First-principles data

When InSeS (space group P21/c) is calculated with r2SCAN+rVV10, the incompressibility is 36 GPa.

As measured, FeCr2O4 (chromite, spinel, Fd-3m) has a shear modulus of 104.9 GPa (single crystal, 298 K). We ran r2SCAN+U on iron chromite (space group I41/amd) and found that its shear modulus is 71 GPa and its Young's modulus is 190 GPa.

We ran r2SCAN+rVV10 on K3NaIr8Zn4Ge8 (space group P4mm) and found that its cell volume per atom is 20.4 Å3/atom.

When Zr9Ga2C6 (space group P-3m1) is calculated with DFT-r2SCAN, the mass density is 6.41 g/cc, the energy relative to competing phases is 27 meV atom⁻¹, the cohesion energy is 6.93 eV atom⁻¹ and the D(EF) is 0.33 per eV per atom.

We ran DFT-r2SCAN on Ag2BiO4 (space group C2/c) and found that its cell volume per atom is 13.3 Å3/atom.

We ran DFT-r2SCAN on BeZr2SiTe2 (space group P-4m2) and found that its incompressibility is 38 GPa.

When Ti3WC4 (space group P63mc) is calculated with DFT-r2SCAN, the magnetic moment per atom is 0.00 μB per atom.

We ran r2SCAN+rVV10 on Cs2Ir2P2Cl (space group I4/mmm) and found that its cell volume per atom is 25.1 Å3/atom.

When Sc16Pt7Ge8 (space group P1) is calculated with DFT-r2SCAN, the cell volume per atom is 19.4 Å3/atom.

We ran r2SCAN+U on Ca14Ti13O38H3(OH) (space group Pm) and found that its E_f is -3.20 eV atom⁻¹.

When LiCu3Sn2O6 (space group C2/m) is calculated with DFT-r2SCAN, the mass density is 5.91 g/cc, the energy relative to competing phases is 16 meV atom⁻¹ and the cohesion energy is 4.46 eV atom⁻¹.

We ran DFT-HSE06 on IrInSn (space group F-43m) and found that its computed energy gap is 0.00 eV.